{"formula": "indium gallium zinc oxide", "sg": "#160", "case": "Mg_In, in the growth that favours it most, with chemical potentials relative to the elements of -4.85 eV for Mg and -2.98 eV for In", "xc": "r2SCAN with HSE06 band edges + a polaron self-interaction correction", "remark": "not checked against measurements", "formation energy with Fermi level at valence band top (charge 0) [eV]": 2.16}
{"formula": "germanium", "case": "Crᵢ, in the growth that favours it most, with chemical potentials relative to the elements of -0.02 eV for Cr", "xc": "r2SCAN with HSE06 band edges", "remark": "an unsure finite-size correction; a lower state may be missing; not checked against measurements", "formation energy with Fermi level at valence band top (charge +1) [eV]": 1.78, "formation energy with Fermi level in mid gap [eV]": 2.16}
{"formula": "cubic yttrium oxide", "sg": "#206", "case": "Mo_Y, on the 8a site with 6 O neighbours at a mean 2.28 Å, in the growth that favours it most, with chemical potentials relative to the elements of -0.27 eV for Mo and -4.77 eV for Y", "xc": "r2SCAN with HSE06 band edges", "remark": "not checked against measurements", "formation energy with Fermi level at valence band top (charge +3) [eV]": -6.88, "formation energy with Fermi level at valence band top (charge +2) [eV]": -4.80, "formation energy with Fermi level at valence band top (charge +1) [eV]": -2.03, "formation energy with Fermi level at valence band top (charge 0) [eV]": 1.28, "formation energy with Fermi level at valence band top (charge -1) [eV]": 6.71, "formation energy with Fermi level in mid gap [eV]": 0.80}
{"formula": "Si2ON2", "sg": "Cmc21", "case": "Pt on Si's site, in the growth that favours it most, with chemical potentials relative to the elements of -0.31 eV for Pt and -1.69 eV for Si", "xc": "r2SCAN with HSE06 band edges", "remark": "not converged with the cell's size; not checked against measurements", "formation energy with Fermi level at valence band top (charge +2) [eV]": 6.45, "formation energy with Fermi level at valence band top (charge +1) [eV]": 6.70, "formation energy with Fermi level at valence band top (charge 0) [eV]": 8.10, "formation energy with Fermi level at valence band top (charge -1) [eV]": 10.69, "formation energy with Fermi level at valence band top (charge -2) [eV]": 14.77, "formation energy with Fermi level in mid gap [eV]": 7.38}
{"formula": "3C-silicon carbide", "sg": "#216", "case": "Ga_C, in the growth that favours it most, with chemical potentials relative to the elements of 0 eV for Ga and -0.59 eV for C", "xc": "r2SCAN with HSE06 band edges", "remark": "not converged with the cell's size; not checked against measurements", "formation energy with Fermi level at valence band top (charge +2) [eV]": 3.81, "formation energy with Fermi level at valence band top (charge +1) [eV]": 4.67, "formation energy with Fermi level at valence band top (charge 0) [eV]": 5.98, "formation energy with Fermi level at valence band top (charge -1) [eV]": 7.78, "formation energy with Fermi level in mid gap [eV]": 5.78}
{"formula": "zircon (ZrSiO₄)", "case": "Ga_Zr, in the growth that favours it most, with chemical potentials relative to the elements of -3.57 eV for Ga and -9.29 eV for Zr", "xc": "r2SCAN with HSE06 band edges", "remark": "not checked against measurements", "formation energy with Fermi level at valence band top (charge +1) [eV]": 3.09, "formation energy with Fermi level at valence band top (charge -1) [eV]": 4.60, "formation energy with Fermi level at valence band top (charge -2) [eV]": 10.74, "formation energy with Fermi level in mid gap [eV]": 1.37}
{"formula": "hawleyite (cadmium sulfide)", "case": "N_S, in the growth that favours it most, with chemical potentials relative to the elements of -1.03 eV for N and -1.61 eV for S", "xc": "r2SCAN with HSE06 band edges", "remark": "not checked against measurements", "formation energy with Fermi level at valence band top (charge +3) [eV]": 2.68, "formation energy with Fermi level at valence band top (charge +2) [eV]": 2.86, "formation energy with Fermi level at valence band top (charge 0) [eV]": 3.65, "formation energy with Fermi level at valence band top (charge -1) [eV]": 4.32, "formation energy with Fermi level in mid gap [eV]": 3.27}
{"formula": "α-gallium oxide", "sg": "#167", "case": "As_Ga, in the growth that favours it most, with chemical potentials relative to the elements of -0.86 eV for As and -2.88 eV for Ga", "xc": "r2SCAN with HSE06 band edges", "remark": "not checked against measurements", "formation energy with Fermi level at valence band top (charge +2) [eV]": -4.70, "formation energy with Fermi level at valence band top (charge +1) [eV]": -0.96, "formation energy with Fermi level at valence band top (charge 0) [eV]": 2.18, "formation energy with Fermi level in mid gap [eV]": -0.06}
{"formula": "indium arsenide", "case": "Tiᵢ, in the growth that favours it most, with chemical potentials relative to the elements of -1.46 eV for Ti", "xc": "r2SCAN+rVV10 with HSE06 band edges", "remark": "a lower state may be missing; not checked against measurements", "formation energy with Fermi level at valence band top (charge +3) [eV]": 1.15, "formation energy with Fermi level at valence band top (charge +2) [eV]": 1.48, "formation energy with Fermi level in mid gap [eV]": 1.79}
{"formula": "ferroelectric LiTaO3", "sg": "R3c", "case": "Sb on Ta's site, in the growth that favours it most, with chemical potentials relative to the elements of -3.04 eV for Sb and -8.51 eV for Ta", "xc": "r2SCAN with HSE06 band edges", "remark": "not checked against measurements", "formation energy with Fermi level at valence band top (charge +2) [eV]": -0.82, "formation energy with Fermi level at valence band top (charge 0) [eV]": 0.10, "formation energy with Fermi level at valence band top (charge -1) [eV]": 4.93, "formation energy with Fermi level at valence band top (charge -2) [eV]": 9.02, "formation energy with Fermi level in mid gap [eV]": 0.10}
{"formula": "indium aluminum nitride InAl₇N₈", "sg": "#8", "case": "La_In, an ordered alloy, with chemical potentials relative to the elements of -2.89 eV for La and 0 eV for In", "xc": "r2SCAN with HSE06 band edges", "remark": "not checked against measurements", "formation energy with Fermi level at valence band top (charge 0) [eV]": 2.90, "formation energy with Fermi level in mid gap [eV]": 2.90}
{"formula": "cubic SrTiO3", "sg": "Pm-3m", "case": "Ge on Sr's site, in the growth that favours it most, with chemical potentials relative to the elements of 0 eV for Ge and -4.45 eV for Sr", "xc": "r2SCAN with HSE06 band edges", "remark": "not checked against measurements", "formation energy with Fermi level at valence band top (charge +2) [eV]": -3.11, "formation energy with Fermi level at valence band top (charge +1) [eV]": -0.60, "formation energy with Fermi level at valence band top (charge 0) [eV]": 0.98, "formation energy with Fermi level in mid gap [eV]": 0.22}
{"formula": "GeSi₃", "sg": "#115", "case": "P_Ge, an ordered alloy, in the growth that favours it most, with chemical potentials relative to the elements of -0.36 eV for P and 0 eV for Ge", "xc": "r2SCAN with HSE06 band edges", "remark": "not checked against measurements", "formation energy with Fermi level at valence band top (charge +1) [eV]": -0.19, "formation energy with Fermi level in mid gap [eV]": 0.27}
{"formula": "zinc-blende ZnSe", "sg": "F-43m", "case": "Si on Se's site, in the growth that favours it most, with chemical potentials relative to the elements of 0 eV for Si and -1.7 eV for Se", "xc": "r2SCAN with HSE06 band edges", "remark": "not checked against measurements", "formation energy with Fermi level at valence band top (charge +3) [eV]": 1.59, "formation energy with Fermi level at valence band top (charge +2) [eV]": 1.78, "formation energy with Fermi level at valence band top (charge +1) [eV]": 2.12, "formation energy with Fermi level at valence band top (charge 0) [eV]": 2.61, "formation energy with Fermi level at valence band top (charge -2) [eV]": 5.73}
{"formula": "wurtzite AlN", "sg": "P63mc", "case": "W on Al's site, in the growth that favours it most, with chemical potentials relative to the elements of 0 eV for W and -2.23 eV for Al", "xc": "r2SCAN with HSE06 band edges", "remark": "not checked against measurements", "formation energy with Fermi level at valence band top (charge +2) [eV]": -2.05, "formation energy with Fermi level at valence band top (charge +1) [eV]": 0.28, "formation energy with Fermi level at valence band top (charge 0) [eV]": 4.46, "formation energy with Fermi level at valence band top (charge -1) [eV]": 9.16, "formation energy with Fermi level at valence band top (charge -2) [eV]": 14.32, "formation energy with Fermi level in mid gap [eV]": 3.07}
{"formula": "alpha-aluminum fluoride", "case": "Bᵢ, in the growth that favours it most, with chemical potentials relative to the elements of 0 eV for B", "xc": "r2SCAN with HSE06 band edges", "remark": "a lower state may be missing; not checked against measurements", "formation energy with Fermi level at valence band top (charge +1) [eV]": -0.65, "formation energy with Fermi level at valence band top (charge 0) [eV]": 5.56, "formation energy with Fermi level at valence band top (charge -1) [eV]": 13.73, "formation energy with Fermi level at valence band top (charge -2) [eV]": 24.82, "formation energy with Fermi level in mid gap [eV]": 4.61}
{"formula": "hafnium oxide", "sg": "#29", "case": "Auᵢ, in the growth that favours it most, with chemical potentials relative to the elements of 0 eV for Au", "xc": "r2SCAN with HSE06 band edges", "remark": "a lower state may be missing; not checked against measurements", "formation energy with Fermi level at valence band top (charge +3) [eV]": 1.18, "formation energy with Fermi level at valence band top (charge +2) [eV]": 2.82, "formation energy with Fermi level at valence band top (charge +1) [eV]": 4.43, "formation energy with Fermi level at valence band top (charge 0) [eV]": 8.01, "formation energy with Fermi level at valence band top (charge -1) [eV]": 11.04, "formation energy with Fermi level in mid gap [eV]": 7.47}
{"formula": "alpha-TeO2", "sg": "P41212", "case": "H on O's site, in the growth that favours it most, with chemical potentials relative to the elements of -0.77 eV for H and -1.58 eV for O", "xc": "r2SCAN with HSE06 band edges", "remark": "not checked against measurements", "formation energy with Fermi level at valence band top (charge +1) [eV]": -0.39, "formation energy with Fermi level at valence band top (charge 0) [eV]": 2.74, "formation energy with Fermi level at valence band top (charge -1) [eV]": 5.44, "formation energy with Fermi level in mid gap [eV]": 1.69}
{"formula": "bromellite (beryllium oxide)", "case": "Ge_Be, in the growth that favours it most, with chemical potentials relative to the elements of 0 eV for Ge and -3.18 eV for Be", "xc": "r2SCAN with HSE06 band edges", "remark": "not checked against measurements", "formation energy with Fermi level at valence band top (charge +1) [eV]": 0.31, "formation energy with Fermi level at valence band top (charge 0) [eV]": 5.34, "formation energy with Fermi level at valence band top (charge -1) [eV]": 12.81, "formation energy with Fermi level at valence band top (charge -2) [eV]": 20.67}
{"formula": "AlSb", "sg": "F-43m", "case": "Ge on Al's site, in the growth that favours it most, with chemical potentials relative to the elements of 0 eV for Ge and -0.48 eV for Al", "xc": "r2SCAN+rVV10 with HSE06 band edges", "remark": "the defect may not keep this charge in a larger cell; not checked against measurements", "formation energy with Fermi level at valence band top (charge -2) [eV]": 4.93}
{"formula": "tungsten trioxide", "sg": "#14", "case": "F_O, on the 4e site with 2 W neighbours at a mean 1.91 Å, in the growth that favours it most, with chemical potentials relative to the elements of -3.08 eV for F and -2.3 eV for O", "xc": "r2SCAN with HSE06 band edges + a hydrogenic model with r2SCAN's band mass", "remark": "not checked against measurements", "formation energy with Fermi level at valence band top (charge 0) [eV]": 0.07}
{"formula": "YAG (YAG)", "sg": "#230", "case": "Ti_Al, on the 16a site with 6 O neighbours at a mean 1.92 Å, in the growth that favours it most, with chemical potentials relative to the elements of -0.98 eV for Ti and -1.43 eV for Al", "xc": "r2SCAN with HSE06 band edges", "remark": "not checked against measurements", "formation energy with Fermi level at valence band top (charge +1) [eV]": -4.22, "formation energy with Fermi level at valence band top (charge 0) [eV]": 0.30, "formation energy with Fermi level at valence band top (charge -1) [eV]": 6.32, "formation energy with Fermi level in mid gap [eV]": -1.09}
{"formula": "polar orthorhombic zirconia", "case": "Arᵢ, with the pure elements as reservoirs", "xc": "HSE06", "remark": "a lower state may be missing; the guest may have taken a host atom's site; not checked against measurements", "formation energy with Fermi level at valence band top (charge +2) [eV]": 3.48}
{"formula": "wurtzite GaN", "sg": "P63mc", "case": "interstitial Na, in the growth that favours it most, with chemical potentials relative to the elements of -0.15 eV for Na", "xc": "r2SCAN with HSE06 band edges", "remark": "a lower state may be missing; not checked against measurements", "formation energy with Fermi level at valence band top (charge +1) [eV]": 1.39, "formation energy with Fermi level in mid gap [eV]": 3.00}
{"formula": "bixbyite indium oxide", "sg": "#206", "case": "Agᵢ, in the growth that favours it most, with chemical potentials relative to the elements of 0 eV for Ag", "xc": "r2SCAN with HSE06 band edges", "remark": "a lower state may be missing; not checked against measurements", "formation energy with Fermi level at valence band top (charge +2) [eV]": 0.01, "formation energy with Fermi level at valence band top (charge +1) [eV]": 0.89, "formation energy with Fermi level in mid gap [eV]": 2.20}
{"formula": "h-boron nitride", "case": "Alᵢ, in the growth that favours it most, with chemical potentials relative to the elements of -0.54 eV for Al", "xc": "r2SCAN+rVV10 with HSE06 band edges", "remark": "a lower state may be missing; an unsure finite-size correction; not checked against measurements", "formation energy with Fermi level at valence band top (charge +3) [eV]": -0.40, "formation energy with Fermi level at valence band top (charge +2) [eV]": 1.39}
{"formula": "α-quartz silica", "sg": "#154", "case": "vanadium-for-Si substitution, in the growth that favours it most, with chemical potentials relative to the elements of -4.04 eV for V and -5.2 eV for Si", "xc": "r2SCAN with HSE06 band edges", "remark": "not checked against measurements", "formation energy with Fermi level at valence band top (charge +1) [eV]": -2.34, "formation energy with Fermi level at valence band top (charge 0) [eV]": 1.00, "formation energy with Fermi level at valence band top (charge -1) [eV]": 6.18, "formation energy with Fermi level in mid gap [eV]": 1.00}
{"formula": "Dy2O3", "sg": "No. 206", "case": "In substituting for Dy, at the 8a Wyckoff position, CN = 6 (O), d_avg = 2.28 Å, growth conditions most favourable for incorporation, Δμ(In) = -2.99 eV, Δμ(Dy) = -7.83 eV, zero = pure element", "xc": "r2SCAN with HSE06 band edges", "remark": "the guest's 4f shell is frozen; not checked against measurements", "formation energy with Fermi level at valence band top (charge 0) [eV]": 0.21, "formation energy with Fermi level at valence band top (charge -1) [eV]": 5.34, "formation energy with Fermi level at valence band top (charge -2) [eV]": 9.76, "formation energy with Fermi level in mid gap [eV]": 0.21}
{"formula": "2H-molybdenum diselenide", "case": "La_Mo, in the growth that favours it most, with chemical potentials relative to the elements of -5.51 eV for La and -1.67 eV for Mo", "xc": "r2SCAN+rVV10 with HSE06 band edges", "remark": "not converged with the cell's size; not checked against measurements", "formation energy with Fermi level at valence band top (charge 0) [eV]": 5.04}
{"formula": "rhombohedral molybdenum disulfide", "case": "Co_Mo, in the growth that favours it most, with chemical potentials relative to the elements of -0.9 eV for Co and -2.31 eV for Mo", "xc": "r2SCAN+rVV10 with HSE06 band edges", "remark": "an unsure finite-size correction; not checked against measurements", "formation energy with Fermi level at valence band top (charge -3) [eV]": 6.41}
{"formula": "anatase (titanium dioxide)", "case": "Ta_Ti, in the growth that favours it most, with chemical potentials relative to the elements of -1.01 eV for Ta and -2.02 eV for Ti", "xc": "r2SCAN with HSE06 band edges + a hydrogenic model with r2SCAN's band mass", "remark": "not checked against measurements", "formation energy with Fermi level at valence band top (charge 0) [eV]": -0.16}
{"formula": "rhombohedral yttrium oxyfluoride", "sg": "#166", "case": "Pᵢ, in the growth that favours it most, with chemical potentials relative to the elements of 0 eV for P", "xc": "r2SCAN with HSE06 band edges", "remark": "a lower state may be missing; not checked against measurements", "formation energy with Fermi level at valence band top (charge +2) [eV]": -1.21, "formation energy with Fermi level at valence band top (charge +1) [eV]": 2.02, "formation energy with Fermi level at valence band top (charge 0) [eV]": 6.65, "formation energy with Fermi level at valence band top (charge -1) [eV]": 9.93, "formation energy with Fermi level at valence band top (charge -2) [eV]": 15.02, "formation energy with Fermi level at valence band top (charge -3) [eV]": 19.24}